DFT results

GdSI (Pmmn) by r2SCAN+rVV10 => mean Gd spin moment together with the spin it induces in its surroundings 7 μ_B
Li2HfBr6 (#162) by r2SCAN+rVV10 => electron effective mass in the ab plane 2.3 m_0, electron effective mass me* along the c direction 10 m_0
Pd3Pt2Au3 (#71) by r2SCAN => reflectivity (450 nm) 59 %, reflectivity (550 nm) 64 %, reflectivity (633 nm) 68 %, reflectivity (650 nm) 69 %
Sc3AgO (#221) by r2SCAN => atomic volume 16.9 A^3/atom